First-principles data

Crystal; Space group; Case; Method; Remark; Result
trigonal HfNbSnS6; P3m1, no. 156; Cl on the S site (site 5 of 6), 1 in 24; DFT-LDA; doubtful: the average over energy may be far from the value at the Fermi level itself, and can even change the other way; density of electronic states g(E) within roughly 0.4 eV on either side of the Fermi level 0.236 states/eV per atom
hexagonal Cu3Sn; P63/mmc, no. 194; Pb on the Sn site, 25% Pb; WC; -; density of electronic states g(E) within roughly 0.4 eV on either side of the Fermi level 0.283 states/eV per atom
tetragonal Fe2Co3Ni3; P4mm, no. 99; Zn on the Ni site (next to 4 Co, 4 Fe and 4 Ni), 16.7% Zn; GGA-PBE; -; "density of electronic states g(E) within roughly 0.4 eV on either side of the Fermi level 0.851 states/eV per atom; spin polarization near the Fermi level -49.14 %; total magnetic moment per cell 22.93 Bohr magnetons; highest spin magnetic moment among all atomic sites 2.650 Bohr magnetons"
orthorhombic CoNi2S4; Fddd, no. 70; Bi on the Co site, 1 in 4; optB88-vdW; -; density of electronic states g(E) within roughly 0.4 eV on either side of the Fermi level 0.581 states/eV per atom
trigonal WMoC2; P-3m1, no. 164; In on the Mo site, 11.1% In; DFT-LDA; -; density of electronic states g(E) within roughly 0.4 eV on either side of the Fermi level 0.332 states/eV per atom
tetragonal Fe3Co2Ni; P4/mmm, no. 123; -; GGA-PBE; -; "density of electronic states g(E) within roughly 0.4 eV on either side of the Fermi level 1.000 states/eV per atom; spin polarization near the Fermi level -68.74 %; highest spin magnetic moment among all atomic sites 2.776 Bohr magnetons"
Co2NiCu3; P-3m1; Pd substituting for Co, 25% Pd; SCAN; -; "density of electronic states g(E) within roughly 0.4 eV on either side of the Fermi level 0.611 states/eV per atom; spin polarization near the Fermi level -51.35 %; total magnetic moment per cell 7.083 Bohr magnetons; highest spin magnetic moment among all atomic sites 1.991 Bohr magnetons"
trigonal Mo4S4SeTe3; P3m1, no. 156; Cl on the S site (site 3 of 4), 25% Cl; DFT-LDA; -; density of electronic states g(E) within roughly 0.4 eV on either side of the Fermi level 0.304 states/eV per atom
tetragonal MnFe2Pt4Ni5; P4mm, no. 99; Au on the Ni site (next to 4 Fe, 4 Ni and 4 Pt), 20% Au; GGA-PBEsol; -; "density of electronic states g(E) within roughly 0.4 eV on either side of the Fermi level 0.962 states/eV per atom; spin polarization near the Fermi level -37.94 %; total magnetic moment per cell 13.38 Bohr magnetons; highest spin magnetic moment among all atomic sites 3.433 Bohr magnetons"
orthorhombic Pt2GeSi; Pmma, no. 51; neutral Si vacancy defect, 32-atom cell; GGA-PBEsol; -; density of electronic states g(E) within roughly 0.4 eV on either side of the Fermi level 0.198 states/eV per atom
monoclinic Ti3WSi8; Pm, no. 6; -; r²SCAN; -; density of electronic states g(E) within roughly 0.4 eV on either side of the Fermi level 0.385 states/eV per atom
monoclinic Ti4Si3Ge; P2/m, no. 10; Ta on the Ti site (site 1 of 2), 25% Ta; GGA-PBEsol; -; density of electronic states g(E) within roughly 0.4 eV on either side of the Fermi level 0.588 states/eV per atom
rock-salt HfN; -; -; MS2; -; density of electronic states g(E) within roughly 0.4 eV on either side of the Fermi level 0.291 states/eV per atom
Nb2SSe3; P3m1; -; DFT-LDA; doubtful; density of electronic states g(E) within roughly 0.4 eV on either side of the Fermi level 0.713 states/eV per atom
WMoAl10; P312; -; GGA-PBEsol; -; density of electronic states g(E) within roughly 0.4 eV on either side of the Fermi level 0.195 states/eV per atom
hexagonal Sc2FeO3S; P-6m2, no. 187; Sb on the S site, 1 in 4; GGA-PBE; -; "density of electronic states g(E) within roughly 0.4 eV on either side of the Fermi level 0.247 states/eV per atom; spin polarization near the Fermi level -46.54 %; total magnetic moment per cell 15.45 Bohr magnetons; highest spin magnetic moment among all atomic sites 3.634 Bohr magnetons"
FeSe; -; As on the Se site in a sheet, 12.5% As; GGA-PBE; doubtful; density of electronic states g(E) within roughly 0.4 eV on either side of the Fermi level 0.850 states/eV per atom
Ta2NbVTeSe7; -; freestanding sheet; GGA-PBE; -; "density of electronic states g(E) within roughly 0.4 eV on either side of the Fermi level 0.515 states/eV per atom; spin polarization near the Fermi level 9.76 %; highest spin magnetic moment among all atomic sites 1.306 Bohr magnetons"
Sn2ReWS8; -; freestanding sheet; rev-vdW-DF2; -; density of electronic states g(E) within roughly 0.4 eV on either side of the Fermi level 0.306 states/eV per atom
monoclinic Hf4TiSe10; C2/m, no. 12; -; DFT-LDA; -; density of electronic states g(E) within roughly 0.4 eV on either side of the Fermi level 0.184 states/eV per atom
orthorhombic Ag3Cu3In2; Pmm2, no. 25; Mg on the In site (next to 4 Ag, 2 Cu and 6 In), 25% Mg; LAK; -; density of electronic states g(E) within roughly 0.4 eV on either side of the Fermi level 0.299 states/eV per atom
tetragonal GaSb; I-4m2, no. 119; -; DFT-LDA; -; density of electronic states g(E) within roughly 0.4 eV on either side of the Fermi level 0.418 states/eV per atom
Na2AuSn; F-43m; neutral O interstitial, 32-atom cell; GGA-PBEsol; -; density of electronic states g(E) within roughly 0.4 eV on either side of the Fermi level 0.332 states/eV per atom
MoB4; Immm; -; revPBE; -; density of electronic states g(E) within roughly 0.4 eV on either side of the Fermi level 0.100 states/eV per atom
B2 FeRh; -; Mn on the Fe site, 6.25% Mn; GGA-PBE; doubtful; "density of electronic states g(E) within roughly 0.4 eV on either side of the Fermi level 0.848 states/eV per atom; spin polarization near the Fermi level -61.63 %"
tetragonal Si2CGe; P-4m2, no. 115; -; GGA-PBEsol; -; density of electronic states g(E) within roughly 0.4 eV on either side of the Fermi level 0.201 states/eV per atom
monoclinic IrAgTe4; P21/c, no. 14; -; DFT-LDA; -; density of electronic states g(E) within roughly 0.4 eV on either side of the Fermi level 0.310 states/eV per atom
tetragonal HfNbO4; P-4m2, no. 115; Y on the Hf site, 1 in 4; GGA-PBE; -; density of electronic states g(E) within roughly 0.4 eV on either side of the Fermi level 0.395 states/eV per atom
trigonal Ge5Sn; P3m1, no. 156; neutral Ge vacancy defect (site 4 of 5), 24-atom cell; GGA-PBE; -; density of electronic states g(E) within roughly 0.4 eV on either side of the Fermi level 0.210 states/eV per atom
C14 ZrOs2; -; neutral Zr vacancy defect, 36-atom cell; GGA-PBE; -; density of electronic states g(E) within roughly 0.4 eV on either side of the Fermi level 0.943 states/eV per atom
cubic Hf4C3N; Pm-3m, no. 221; -; GGA-PBEsol; -; density of electronic states g(E) within roughly 0.4 eV on either side of the Fermi level 0.195 states/eV per atom
NiZnAl4; I422; Fe substituting for Ni, 1 in 4; DFT-LDA; -; density of electronic states g(E) within roughly 0.4 eV on either side of the Fermi level 0.403 states/eV per atom